DFT results

PBEsol on HSE06 geometries run on monoclinic zirconium dioxide, arsenic dopant on an oxygen site (AsO), charge 0, spin 1/2, on the O site with 3 Zr at a mean 2.09 Å, about C1 symmetry, nucleus: Zr with 6 O at 2.07 to 2.29 Å and 1 As at 2.53 Å, 2.53 Å from the atom with the most spin (remark: this charge is never the stable one; the isotropic part is numerically unsure by about 3 MHz; the isotropic part lacks core polarization) finished: ⁹¹Zr Fermi contact term A_iso = -45.3 MHz
r2SCAN on HSE06 geometries run on HZO (HfZrO4) (Pc, #7), titanium dopant on a hafnium site (TiHf), polar orthorhombic phase, Hf and Zr in alternate (001) planes, charge +1, spin 1/2, about C1 symmetry, nucleus: Zr with 7 O at 2.03 to 2.29 Å, 2.29 Å from the atom with the most spin (remark: hardly checked against measurements for such a metal; a lower, rearranged state exists; the isotropic part is numerically unsure by about 3 MHz; the isotropic part lacks core polarization; in a test radical the isotropic part was over 25% off the all-electron value) finished: ⁹¹Zr Fermi contact term A_iso = 4.21 MHz